Computed values

HSE06 run on rhombohedral Bi₂Se₂S [R-3m, rhombohedral] finished: calculated band gap = 0.81 eV
r2SCAN run on monoclinic Ca₃Cu₄Si₂ [C2/m, monoclinic] finished: reflectance (450 nm) = 52 %, reflectance (550 nm) = 58 %, reflectance (633 nm) = 56 %, reflectance (650 nm) = 54 %